Simulation summary

rhombohedral Sn2SeTe (space group R-3m) by GGA-PBEsol => crystal density 6.444 g/cm^3, mean distance to the closest neighbouring atom 3.040 Å, cell parameter a 4.331 Å, length of lattice vector c 42.25 Å, average Sn-site bond length (6 nearest neighbors) 3.060 Å